Simulation summary

According to HSE06@PBE, MgZnSn₂O₆ (Pm, #6) has a calculated band gap of 2.1 eV.

According to DFT (PBEsol), Al₈C₃Sn₃ (C2/m, #12) (at 2.5 GPa) has a calculated band gap of 0.0 eV.

At the PBE0 level, hafnium germanate (C2/m, #12) shows a calculated band gap of 6.2 eV.

According to DFT (PBEsol), InGaSTe (Pmn2₁, #31) (-1.5% uniaxial strain along [100]) (remark: doubtful) has a calculated band gap of 0.6 eV.

According to HSE06 hybrid DFT, a 2D slab of molybdenum ditelluride (+2% biaxial strain in its plane) has a calculated band gap of 1.6 eV.

According to r2SCAN+D3(BJ), Pb₄C₃Ge (P4̄m2, #115) (-2% biaxial strain in the (001) plane) has a calculated band gap of 0.0 eV.

According to GW (G0W0 from PBE), ε-iron monosilicide (-4.5% uniaxial strain along [111]) (remark: doubtful: the gap is so narrow that the bands may be crossed or inverted) has a calculated band gap of 0.1 eV. Measurements on unstrained FeSi (cubic, P213) find a band gap of 0.06 eV (approximate, below 100 K; gap closes at higher temperature).

At the HSE06@PBE level, CO2 (P6322) shows a calculated band gap of 7.8 eV.

According to DFT (PBEsol), Al₃InP₄ (P4̄3m, #215) has a calculated band gap of 1.6 eV.

According to DFT (PBE), SnSi3 (Fmm2) (+1.8% shear strain between [100] and [001]) (remark: doubtful: so small a gap may close between the k-points) has a calculated band gap of 0.1 eV.

According to DFT (PBEsol), nickel monoaluminide (P2₁3, #198) (on the lattice of PtAl) has a calculated band gap of 0.0 eV. As measured, unstrained NiAl (CsCl structure, Pm-3m) has a band gap of 0 eV (metallic, no gap).

At the GW (G0W0 from PBE) level, ruthenium diselenide (Pnnm, #58) (-1.6% uniaxial strain along [010]) shows a calculated band gap of 0.7 eV. Experimentally, unstrained RuSe2 (Pa-3) has a band gap of 0.9 eV.

At the r2SCAN meta-GGA level, W₃MoSi₈ (P2/m, #10) (-3% biaxial strain in the (010) plane) shows a calculated band gap of 0.0 eV.

According to HSE06 hybrid DFT, Ag₂Al₂Se₃Te (C2, #5) has a calculated band gap of 2.0 eV.

According to HSEsol, Bi2O2Se (I4/mmm) (+1.5% uniaxial strain along [001]) has a calculated band gap of 1.0 eV.

At the HSE06@PBE level, layered hexagonal AlN (P63/mmc) shows a calculated band gap of 4.5 eV. As measured, AlN (P63mc) has a band gap of 6.28 eV.